Computed values

formula & case & theory & remark & result \\
\hline
amorphous indium gallium zinc oxide with an atomic ratio of In:Ga:Zn = 2:1:2 & O atom (bonded to 2 In and 1 Ga; 1.61 Å from the defect) at interstitial H (charge +1; as a hydroxyl; nearest metals In at 2.6 Å, Zn at 2.7 Å, In at 2.7 Å, Ga at 2.7 Å and In at 3.0 Å) & HSE06 on r²SCAN geometries & such values missed their lab check; a learned potential made the glass & quadrupole coupling C_Q of ¹⁷O 3.75 MHz \\
In$_{2}$O$_{3}$ in the amorphous state & O atom (bonded to 4 In; 3.86 Å from the defect) at an O vacancy (charge 0; the missing O was bonded to 4 In; nearest metals In at 1.7 Å, In at 2.2 Å, In at 2.3 Å, In at 2.6 Å and In at 3.8 Å) & DFT-r2SCAN & such values missed their lab check; a learned potential made the glass; it may ionize in a larger cell; includes a lasting rearrangement of the glass; the sign means little, as η is near 1 & quadrupole coupling C_Q of ¹⁷O 2.77 MHz; field-gradient asymmetry η 0.95 \\